DFT results

Compound	System	Functional	Remark	Result
Si–O bond cleavage by HF in the low-k organosilicate cluster model Si(CH3)(OH)2-OSiH3 in aqueous solution	associative attack at 1 molar etchant, with 2 more water molecules included explicitly	LC-ωPBE-D3(BJ)/SMD//B3LYP-D4	this method missed its lab check; in ωB97M-V/SMD it lies below a neighboring minimum, so is no barrier from that side	ΔG(TS3, Si–O cleavage) vs. separated reactants at 25 °C 52.6 kJ mol⁻¹
hexagonal AlN (P63mc) with Y substituting for 2.78% of the Al atoms (1.3×10²¹ cm⁻³)	periodic neutral impurities, r2SCAN lattice of the undoped host, spin-orbit coupling neglected	LAK on r2SCAN geometries	not checked against measurements	change in VBM energy due to doping, with the host atom cores as reference -0.041 eV; spectral weight retained by the valence band edge 93 %; Y character of the VBM 3.4 %; ΔE_C on doping (host-core aligned) -0.046 eV; CBM spectral weight 96 %; projection of the CBM state onto Y 3.2 %
a-InGaZnO (In:Ga:Zn = 2:3:1)	O atom (neighbours Ga at 1.91 Å (which has 4 O), In at 2.14 Å (5 O), In at 2.38 Å (6 O), In at 2.39 Å (6 O)), undefected host, quenched structure no. 5, broadening width 1 eV, energies corrected to reproduce the experimental peak in ZnO	r2SCAN with half a core hole	not checked against measurements; a learned potential made the glass	O K-edge σ_abs at peak 1 of 3 1.44 Mb; X-ray absorption cross-section σ at the 2nd of 3 O K-edge peaks 0.81 Mb; O K-edge NEXAFS cross section at the 3rd of 3 maxima 0.72 Mb
a-InGaZnO4 at a surface coverage of 6.9 OH/nm²	reaction O-H* + SnMe(NMe2)3 → O-SnMe(NMe2)2* + HNMe2 (first ligand exchange), cell area 1.16 nm²	HSE06-D3(BJ)//r2SCAN+rVV10	not checked against measurements; one patch of a glass that a learned potential made	initial-state adsorption energy ΔE_ads (negative if energetically favourable) -1.83 eV; reaction energy from separated reactants to separated products -2.01 eV; relative energy of the adsorbed product state before desorption (separated reactants = 0) -2.81 eV; volatile by-product desorption energy 0.80 eV